Calculated properties

α-Al2O3, magnesium-hydrogen pair (Mg_Al–H_i), charge +2, spin 1, about C1 symmetry, nucleus: Al with 6 O at 1.83 to 2.01 Å, 1.99 Å from the atom with the most spin / r2SCAN on HSE06 geometries / quadrupole coupling eQVzz/h of ²⁷Al 5.11 MHz / net spin on the atom (in its Voronoi cell) -0.011 electrons
wurtzite AlN [P63mc], oxygen-vacancy pair (O_N–V_Al), charge 0, spin 1, about Cs symmetry, nucleus: Al with 4 N at 1.82 to 1.92 Å, 3.14 Å from the atom with the most spin, mean of 2 alike / r2SCAN on HSE06 geometries / quadrupole coupling eQVzz/h of ²⁷Al -6.20 MHz / net spin on the atom (in its Voronoi cell) -0.003 electrons